Computed values

Within HSEsol, Sn3S2Se4 (space group P3m1) is found to have a calculated Eg (direct) of 1.657 eV.